{"formula": "Al2BNP2", "sg": "Cm", "xc": "DFT-PBEsol", "V/N [Å^3/atom]": 14}
{"formula": "SrRuTeO6", "sg": "P-31m, No. 162", "xc": "DFT (LDA)", "remark": "doubtful: it includes the strain energy of another functional's geometry", "energy relative to the P312 ordering [meV per atom]": 113.1}
{"formula": "MnFeCoNi", "sg": "R3m, No. 160", "xc": "MEAM (force field)", "bulk modulus K [GPa]": 180}
{"formula": "Sc3AlSe3S3", "sg": "R3, No. 146", "xc": "PBE0", "calculated minimum direct energy gap [eV]": 3.353}
{"formula": "PtF4", "sg": "I4_1md, No. 109", "case": "ε_[110] = -0.75%, uniaxial", "xc": "PET-OMAD-S (machine-learned potential)", "total energy per atom referenced to zero strain [meV per atom]": -1.125, "uniaxial normal stress (compression negative) [GPa]": 0.106}
{"formula": "MgHg4S5", "sg": "P63mc", "xc": "SOGGA11-X", "calculated electronic band gap [eV]": 2.7}
{"formula": "CH7Ga3O", "sg": "P-1, No. 2", "case": "(010) biaxial strain, ε = -2.4%", "xc": "rVV10", "total energy per atom referenced to zero strain [meV per atom]": 0.496, "direction-averaged in-plane stress σip (positive for tension) [GPa]": -0.199}
{"formula": "Zr4Pd4In2BiSb", "sg": "I-4, No. 82", "case": "(001) biaxial strain, ε = +0.5%", "xc": "DFT-HSE06", "length of lattice vector a [Å]": 6.391, "unit-cell edge length c [Å]": 12.72, "theoretical density [g/cm³]": 8.636, "average nearest-neighbor distance ⟨dNN⟩ [Å]": 2.737, "shortest Bi–neighbor distance in the first coordination shell [Å]": 2.783, "first-shell Bi bond distance (max.) [Å]": 2.783}